Simulation summary

At the r2SCAN+rVV10 level, tetragonal Bi<sub>2</sub>LaRh (P4/nmm) shows a volume of 26.5 Å³ per atom. At the r2SCAN+rVV10 level, hexagonal KMo<sub>3</sub>S<sub>3</sub> (P6<sub>3</sub>/m) shows a volume of 20.7 Å³ per atom. At the r2SCAN+rVV10 level, monoclinic Hg<sub>5</sub>Se (C2/m) shows a volume of 25.1 Å³ per atom. According to r2SCAN, tetragonal CuGeNa (I4/mmm) has a volume of 19.3 Å³ per atom. At the r2SCAN+U level, Mg3Fe2O7 (Cmc21) shows a volume of 9.8 Å³ per atom. According to r2SCAN, monoclinic CGa<sub>3</sub>N<sub>3</sub>Si (Pm) has a volume of 11.2 Å³ per atom. At the r2SCAN level, HoFe2Si2 (I4/mmm) shows a volume of 15.4 Å³ per atom. At the r2SCAN+rVV10 level, triclinic AgTe<sub>5</sub> (P-1) (ISPIN = 1) shows a volume of 29.6 Å³ per atom. According to r2SCAN+rVV10, TaReSi (P-62m) has a volume of 14.6 Å³ per atom. According to r2SCAN+rVV10, tetragonal BiFSe<sub>2</sub>Sr (P4/nmm) has a volume of 24.9 Å³ per atom. According to r2SCAN+rVV10, monoclinic Hg<sub>2</sub>Tl<sub>7</sub> (C2/m) has a volume of 28.4 Å³ per atom. At the r2SCAN+rVV10 level, tetragonal Mo<sub>3</sub>O<sub>10</sub>Sr<sub>4</sub> (I4/mmm) shows a volume of 13.2 Å³ per atom.